{"compound": "TiN(111) with a full NH adlayer extending the nitrogen sublattice", "system": "surface N atom (bonded to 3 Ti, and to In of the adsorbate; level with the adsorbate-free surface's top heavy atom) beside the adsorbed product of the step N-H* + InMe3 → N-InMe2* + CH4, 1.08 nm⁻² coverage", "method": "r2SCAN ΔSCF on r2SCAN+rVV10 geometries", "remark": "its lab check passed, but had no case like this; an idealized termination; the product may have lower forms", "core-level N 1s binding energy (from the Fermi level, calibrated to one measured line) [eV]": 396.03, "core-level N 1s binding-energy shift (relative to the substrate's own line) [eV]": -1.19, "initial-state part of the N 1s shift (relative to the substrate's own line) [eV]": -1.17, "final-state (screening) part of the N 1s shift (relative to the substrate's own line) [eV]": -0.02}
{"compound": "bare Si(111), with adatoms and rest atoms (2×2)", "system": "N atom (bonded to 2 C and Si, and to Si of the surface) of intact adsorbed SiMe3(NMe2), coverage 0.65 per nm²", "method": "r2SCAN ΔSCF on r2SCAN+rVV10 geometries", "remark": "its lab check passed, but had no case like this; the real surface's full reconstruction is left out", "core-level N 1s binding energy (from the vacuum level of the adsorbate-free surface, calibrated to one measured line) [eV]": 405.45}
{"compound": "Mo(110), with half a layer of O in threefold hollows (2×1)", "system": "N atom (in C4H10N; bonded to 2 C, and to 2 Mo of the surface) of reacted Hf(NEt2)4 (split into C12H30HfN3 (on O) and C4H10N (on Mo)), coverage 0.55 per nm²", "method": "r2SCAN ΔSCF on r2SCAN+rVV10 geometries", "remark": "its lab check passed, but had no case like this; other products may be lower", "core-level N 1s binding energy (from the Fermi level, calibrated to one measured line) [eV]": 398.00}
{"compound": "amorphous Si3N4 with 4.3 F and 4.3 NH per nm²", "system": "surface N atom (bonded to H and 2 Si, and to Zr of the adsorbate; 0.8 Å below the adsorbate-free surface's top heavy atom) beside intact adsorbed ZrCl4, coverage 0.86 per nm²", "method": "PBEsol ΔSCF on r2SCAN+rVV10 geometries", "remark": "its lab check passed, but had no case like this; one small patch, and a learned potential made the glass; the surface is metastable, as it has a lower form", "core-level N 1s binding energy (from the vacuum level of the adsorbate-free surface, calibrated to one measured line) [eV]": 403.44, "core-level N 1s binding-energy shift (relative to the substrate's own line) [eV]": 0.50}
{"compound": "AlN(10-10), with one NH2 on each top Al and one H on each top N", "system": "N atom (in CH6AlN2; bonded to 2 H and N; accepting an H bond from N) of the adsorbed product of the step N-AlMe2* + N2H4 → N-AlMe(NHNH2)* + CH4 (earlier: AlMe3 monomer binds at N-H and loses Me as CH4), coverage 1.08 per nm²", "method": "r2SCAN ΔSCF on r2SCAN+rVV10 geometries", "remark": "its lab check passed, but had no case like this; the product may have lower forms", "core-level N 1s binding energy (from the vacuum level of the adsorbate-free surface, calibrated to one measured line) [eV]": 404.12, "core-level N 1s binding-energy shift (relative to the substrate's own line) [eV]": 3.26, "initial-state part of the N 1s shift (relative to the substrate's own line) [eV]": 1.63, "final-state (screening) part of the N 1s shift (relative to the substrate's own line) [eV]": 1.63}
{"compound": "clean, distorted cubic TaN(100) surface", "system": "N atom (bonded to H, C and Si, and to Ta of the surface; one of 2 alike) of intact adsorbed SiH2(NHtBu)2, 0.65 nm⁻² coverage", "method": "RPBE ΔSCF on r2SCAN+rVV10 geometries", "remark": "its lab check passed, but had no case like this; the thin slab distorts; the surface is metastable, as it has a lower form; the slab is probably too thin, so it may be 0.4 eV off; the hole is probably overscreened in this small cell", "core-level N 1s binding energy (from the Fermi level, calibrated to one measured line) [eV]": 399.84, "core-level N 1s binding-energy shift (relative to the substrate's own line) [eV]": 1.39}
{"compound": "SiO2 on strained Si0.75Ge0.25(110) lattice-matched in plane to Si", "system": "added N atom (bonded to 3 Si at 1.81 to 1.82 Å; 1.2 Å into the Si0.75Ge0.25 from the interface) at a Si dangling bond (backed by three Si, a centre of the Pb family) with N in place of the Si (charge 0; 1.2 Å into the Si0.75Ge0.25 from the interface) in a stack", "method": "HSE06 ΔSCF", "remark": "atoms' shifts narrowly missed their lab check; one small model of the interface", "core-level N 1s binding energy (from the valence band maximum of Si0.75Ge0.25, calibrated to one measured line) [eV]": 397.43}
{"compound": "clean rutile SnO2(110)", "system": "N atom (in C9H17HfN2; bonded to 2 C and Hf; N-C 1.45 to 1.46 Å, N-Hf 2.04 Å) of reacted HfCp(NMe2)3 (split into C9H17HfN2 (on O) and C2H6N (on Sn)), 0.78 nm⁻² coverage", "method": "HSE06 ΔSCF on r2SCAN+rVV10 geometries", "remark": "its lab check passed, but had no case like this; other products may be lower", "core-level N 1s binding energy (from the vacuum level of the adsorbate-free surface, calibrated to one measured line) [eV]": 403.90}